{"compound": "InAl2Ga2As5 (indium aluminum gallium arsenide)", "space_group": "Imm2, no. 44", "method": "PET-MAD-S 1.6 (machine-learned potential)", "ΔHf [eV/atom]": -0.49}
{"compound": "Zn4STe3", "space_group": "I-42m", "method": "r2SCAN+D4+SOC", "ΔHf [eV/atom]": -0.64}
{"compound": "intermetallic TiAl2", "space_group": "Cmcm, no. 63", "method": "TM", "remark": "doubtful: it includes the strain energy of another functional's geometry", "ΔHf [eV/atom]": -0.36}
{"compound": "SrCa2AuN (strontium calcium gold nitride)", "space_group": "P4/mmm, no. 123", "method": "HSE06", "remark": "doubtful: it includes the strain energy of another functional's geometry", "ΔHf [eV/atom]": -0.63}
{"compound": "intermetallic Mg3YAu4", "space_group": "P4/mmm, no. 123", "method": "PBEsol", "ΔHf [eV/atom]": -0.66}
{"compound": "half-Heusler HfPtGe", "method": "r2SCAN", "ΔHf [eV/atom]": -1.09}
{"compound": "intermetallic LiScAuTl", "space_group": "F-43m, no. 216", "method": "PET-MAD-S 1.6 (machine-learned potential)", "ΔHf [eV/atom]": -0.47}
{"compound": "FeMn3PtNi4", "space_group": "Imm2", "method": "MACE-MPA-0 (machine-learned potential)", "remark": "not the ground state", "ΔHf [eV/atom]": -0.09}
{"compound": "intermetallic BaYLiAg", "space_group": "I4/mmm, no. 139", "method": "r2SCAN+SOC", "ΔHf [eV/atom]": -0.08}
{"compound": "Al4Ga2Sb5As", "space_group": "R3, no. 146", "method": "HSE06", "ΔHf [eV/atom]": -0.31}
{"compound": "intermetallic MgScPt", "space_group": "Cmcm, no. 63", "method": "PET-OMat-S (machine-learned potential)", "ΔHf [eV/atom]": -0.88}
{"compound": "Mg2AlNO2", "space_group": "Cmc21, no. 36", "method": "SevenNet-l3i5 (machine-learned potential)", "ΔHf [eV/atom]": -2.19}
{"compound": "intermetallic Mg2NiCu3", "space_group": "R-3m, no. 166", "method": "PBEsol", "ΔHf [eV/atom]": -0.15}
{"compound": "LaYSiSe", "space_group": "R3m, no. 160", "method": "PBEsol", "ΔHf [eV/atom]": -1.34}
{"compound": "calcium nitride fluoride", "space_group": "R-3m, no. 166", "method": "PBEsol", "ΔHf [eV/atom]": -2.13}
{"compound": "Rb2Sc2F4BrCl3", "space_group": "I4mm, no. 107", "method": "LDA", "ΔHf [eV/atom]": -3.24}
{"compound": "NaO3", "space_group": "P21", "method": "r2SCAN", "ΔHf [eV/atom]": -0.51}
{"compound": "intermetallic TaZr3Ga2", "space_group": "Fmm2, no. 42", "method": "HSE06", "remark": "doubtful: it includes the strain energy of another functional's geometry", "ΔHf [eV/atom]": -0.47}
{"compound": "intermetallic CuAl4", "space_group": "R-3m, no. 166", "method": "HSE06", "ΔHf [eV/atom]": -0.05}
{"compound": "intermetallic Ag5Y", "space_group": "P4/mmm, no. 123", "method": "BEEF-vdW", "ΔHf [eV/atom]": -0.10}
{"compound": "Ga2Al2In3P7 (gallium aluminum indium phosphide)", "space_group": "Imm2, no. 44", "method": "r2SCAN", "ΔHf [eV/atom]": -0.51}
{"compound": "La2Ni3P4", "space_group": "P-4m2", "method": "HSE06", "remark": "doubtful: it includes the strain energy of another functional's geometry", "ΔHf [eV/atom]": -1.12}
{"compound": "Zr2TiTe6 (zirconium titanium telluride)", "space_group": "R-3, no. 148", "method": "HSE06", "remark": "doubtful: it includes the strain energy of another functional's geometry", "ΔHf [eV/atom]": -0.98}
{"compound": "Sc4SSe3Te2", "space_group": "R3m, no. 160", "method": "vdW-DF", "remark": "doubtful: it includes the strain energy of another functional's geometry", "ΔHf [eV/atom]": -1.63}